Crystal  Space group  System  Method  Remark  Result
the reaction Ru(dmpd)2* → Ru(dmpd)* + dmpd* on Ru(0001) precovered with 3.8 NH per nm²  -  1.59 nm² cell, dmpd: 2,4-dimethylpentadienyl  RPBE//rev-vdW-DF2  the path may rise further; only an estimate, as no saddle converged; the reactant is unbound in this method, so this means little  activation barrier from the adsorbed reactant 0.72 eV
indium gallium zinc oxide (InGaZnO4)  P2/m, No. 10  N_O–Zn_Ga complex, cation-ordered structure, O site coordinated by 2 Ga + 2 Zn, average distance 1.99 Å, total magnetic moment 2 μB for q = 0 and 1 μB for q = -1, metastable configuration for q = -1  DD-r²SCAN + one-dimensional multiphonon theory with HSE06 coupling  one charge is never the lowest (negative U); the pair isn't bound at some charges; other routes probably dominate; depends on where the coupling is taken; such values missed their lab check badly, and real capture can be far faster  direct multiphonon capture cross-section at 300 K (electron capture at charge 0) 8.1e-22 cm²
cubic BAs  F-43m  Mn on B's site, in its lowest form at each charge  DFT-HSE06  not checked against measurements  transition level above valence band (0/-1) 0.48 eV; pressure coefficient of the transition level's height above the valence band (0/-1) 6 meV/GPa; pressure coefficient of the transition level's depth below the conduction band (0/-1) -13 meV/GPa
amorphous mixed oxide of indium, gallium and zinc in the atomic proportions 1:3:6  -  O atom (bonded to 1 In, 1 Ga and 1 Zn; 3.30 Å from the defect) at an O vacancy (charge +2; the missing O was bonded to 4 Zn; nearest metals Zn at 2.1 Å, Zn at 2.6 Å, Zn at 2.8 Å, Zn at 2.9 Å and Ga at 3.5 Å)  HSE06 on r²SCAN geometries  such values missed their lab check; a learned potential made the glass  quadrupole coupling C_Q of ¹⁷O 5.32 MHz
m-hafnium(IV) oxide  -  Al_Hf–Al_Hf complex, total magnetic moment 1 μB for q = -1 and 0 μB for q = -2, metastable configuration at q = -2  DD-r²SCAN  one charge is never the lowest (negative U); such values missed their lab check  relaxation energy (charge -1, from the geometry of charge -2) 1.29 eV; relaxation energy (charge -2, from the geometry of charge -1) 2.05 eV
C2H5 adsorbed on the Ir(111) surface precovered with 2.9 × 10^14 PF3/cm²  -  supercell area of 1.03 nm²  RPBE//rev-vdW-DF2  the same calculation in rev-vdW-DF2 missed its lab check on clean surfaces  formation energy (against CH4(g) and H2(g)) 1.65 eV; change in adsorption energy from the clean surface (positive if weaker) 0.07 eV
Ti/InP(110) (single adatom, bare surface)  -  -  HSE06//r²SCAN+rVV10  the same calculation in r2SCAN+rVV10 missed its lab check on barriers; the adatom is metastable, as it's lower once it enters or rearranges the surface; it lies within the top layers, so is no ordinary adatom; assumes that the spin changes freely along the path  hopping diffusion barrier in the easiest direction 0.528 eV; hopping diffusion barrier in the second easiest direction 1.354 eV
Ag at the Σ11 (113)[1-10] symmetric tilt grain boundary in fcc Rh  -  substituting for Rh, 1.19 solute atoms per nm²  r²SCAN + Landauer transport  this method missed its lab check on pure metals' clean boundaries; may not be converged  specific resistance added to the clean boundary's 0.047 fΩ m²; specific resistance 0.242 fΩ m²; mean electron reflection probability 36.3 %; Landauer conductance per area 1.504 ×10¹⁵ S/m²
cleavage of the Si–Ge bond by aqueous HF2⁻ in the SiH2(GeH3)-GeH3 cluster model of SiGe  -  extra explicit waters: 2, etchant: 1 M, mechanism: associative  ωB97M-V/SMD//B3LYP-D4  this method missed its lab check; the change with temperature is unreliable; ωB97M-V's barriers for Ge and SiGe are far above those from measured etch rates  Gibbs energy barrier at 80 °C (largest rise from the reactants or any minimum reached first) 88.6 kJ/mol; log10 of the Eyring rate per bond in s⁻¹ (80 °C, 1 mol/L of etchant) -0.2
Al2O3/4H-SiC(0001) interface  -  interstitial H (charge -1; 5.2 Å into the 4H-SiC from the interface at the Si face (0001) of 4H-SiC; nearest its centre are H at 0.0 Å, Si at 1.8 Å and Si at 1.8 Å) in a stack  PBEsol on HSE06 geometries  atoms' shifts narrowly missed their lab check; one small model of the interface  initial-state Si 2p binding-energy shift caused by the defect (mean over 4 atoms 1.8 Å from the defect's centre) -0.43 eV; initial-state C 1s binding-energy shift caused by the defect (mean over 5 atoms 2.2 Å from the defect's centre) -0.55 eV; initial-state C 1s binding-energy shift caused by the defect (one atom 2.3 Å from the defect's centre) -0.54 eV; initial-state Si 2p binding-energy shift caused by the defect (mean over 6 atoms 3.6 Å from the defect's centre) -0.37 eV
RuTi  Pm-3m, No. 221  point defect Hf_Ti  RPBE on r²SCAN geometries  not checked against measurements  solution energy (against bulk Hf and bulk Ti) 0.22 eV
indium replacing one silicon atom in the outermost layer of the (0001) surface of Ti5Si3 terminated by silicon and titanium  -  In moves off-site on relaxation  rev-vdW-DF2  this method missed its lab check on pure metals  substitution energy (In taken from gaseous InH3 minus 3/2 H2, Si returned to solid Si) -1.02 eV
CuCl surface with (110) orientation  -  reaction Cu(C2H5)* → Cu vacancy + Cu(C2H5)(g) at a top Cu atom (originally bonded to 3 Cl), 1.60 nm² supercell  RPBE//r²SCAN+rVV10  not checked against measurements; the whole slab distorted, so it may not be the real surface  desorption energy of the etch product 1.09 eV
the reaction SiBr(CH3)2* → Si(CH3)2* + Br* on W(110)  -  -  r²SCAN+rVV10//rev-vdW-DF2  the same calculation in rev-vdW-DF2 missed its lab check  activation barrier from the adsorbed reactant 0.01 eV
hydroxylated monoclinic ZrO2(-111), with 4.5 bridging OH per nm²  -  surface O atom (bonded to H and Zr, and to Cl of the adsorbate; 0.9 Å above the adsorbate-free surface's top heavy atom) beside intact adsorbed Cl2, coverage 0.75 per nm²  r²SCAN ΔSCF on r²SCAN+rVV10 geometries  its lab check passed, but had no case like this; at best metastable, as a reacted form is lower; a bond of the surface opens; less sure, as electrons probably drifted into a level that the hole pulls down  core-level O 1s binding energy (from the vacuum level of the adsorbate-free surface, calibrated to one measured line) 536.58 eV; core-level O 1s binding-energy shift (relative to the substrate's own line) 1.92 eV; final-state (screening) part of the O 1s shift (relative to the substrate's own line) 0.26 eV
rhombohedral barium metatitanate  R3m, No. 160  point defect S_O  DD-RSH-CAM  a further charge may be stable  highest stable charge 4 e; lowest stable charge 0.00 e
PtAl2  Fm-3m  Al migration by the vacancy mechanism, self-diffusion  optB86b-vdW on r²SCAN geometries  not checked against measurements; activation energies built on it missed their lab check  migration barrier (in all three dimensions) 0.93 eV
aqueous equilibrium [B(OH)4]⁻ + C6H8O7 ⇌ [B(C6H5O7)(OH)]⁻ + 3 H2O  -  ligand, in any protonation state: citrate  LC-ωPBE-D3(BJ)/SMD//B3LYP-D4 with no outer waters  not checked against measurements, and ωB97M-V/SMD's mean absolute error on binding constants is 9.3 log units  log10 of the equilibrium constant at 25 °C 17.0
[Cu(C10H8N2)(H2O)2]⁺ cation in water  -  tetrahedral, singlet, ligand bound by 2 ring N; ligand, in any protonation state: 2,2′-bipyridine  B3LYP-D4/C-PCM with 12 explicit outer waters  -  mean bond length from Cu to the ligand's ring N 2.077 Å; mean bond length from Cu to water 2.132 Å; number of hydrogen bonds donated to the outer waters 3; number of hydrogen bonds accepted from the outer waters 2
(100) slab in vacuum with 6 cation layers cleaved from bulk θ-Al2O3 (space group C2/m)  -  1 × (3 oxygen replaced by 2 nitrogen) on each side per 33 Å² cell, 2×1 in-plane supercell, Miller indices from a 11.8×2.9×5.6 Å cell  r²SCAN+rVV10  not checked against measurements  surface stress along the cell's 5.81 Å edge (positive if tensile) 0.41 N/m; surface stress perpendicular to the cell's 5.81 Å edge (positive if tensile) 6.52 N/m; magnitude of the shear surface stress along the cell's 5.81 Å edge 0.00 N/m
interstitial H near the interface of orthorhombic HfO2(100) on amorphous SiO2  -  0.9 Å into the amorphous SiO2 from interface 1, bonded to 1 O at charge +1, bonded to 1 Si at charge -1, Fermi level at the VBM of orthorhombic HfO2, against H2 molecules  DFT-r2SCAN  one site in one model; the H stays a proton, with its electrons on the stack's own atoms; not checked against measurements  formation energy (charge 0) 2.08 eV
wurtzite-type ZnO with sodium substituted on 4.17% and gallium on 4.17% of the cation sites  -  zero pressure, single Zn44Na2Ga2O48 SQS realization, uniform (no nucleation or domain walls) switching through the layered hexagonal structure  r²SCAN+rVV10  this method missed its lab check; real films switch at far lower fields  intrinsic coercive field from the path's steepest slope (forward) 17.0 MV/cm; intrinsic coercive field from the path's steepest slope (backward) 16.8 MV/cm
nickel disilicide (NiSi2)  Fm-3m, No. 225  vacancy-assisted yttrium migration, Ni sublattice, paired with V_Ni, rich limits at the elemental references or the onset of spontaneous vacancy formation, other compounds not considered  optB86b-vdW on r²SCAN geometries  the same calculation in r2SCAN missed its lab check; diffusion in real samples may be far faster  activation energy of diffusion with equilibrium vacancies (Ni-rich) 2.71 eV; activation energy of diffusion with equilibrium vacancies (Si-rich) 1.73 eV
Ge(100)-p(2×2) with tilted dimers and no adsorbates  -  reaction NH3 → NH2* + H* (dissociative adsorption), 1.28 nm² supercell  transition-state theory on RPBE//r²SCAN+rVV10  r2SCAN+rVV10 missed its lab check on barriers  log10 of the rate of crossing the barrier in s⁻¹ (from the gas at 1 Torr, per free site, 200 °C) -4.4; log10 of the rate of crossing the barrier in s⁻¹ (from the gas at 1 Torr, per free site, 300 °C) -3.3; log10 of the rate of crossing the barrier in s⁻¹ (from the gas at 1 Torr, per free site, 400 °C) -2.6; log10 of the rate constant of crossing the barrier in s⁻¹ (from the adsorbed state, 100 °C) -2.8; log10 of the rate constant of crossing the barrier in s⁻¹ (from the adsorbed state, 200 °C) 0.3; log10 of the rate constant of crossing the barrier in s⁻¹ (from the adsorbed state, 300 °C) 2.4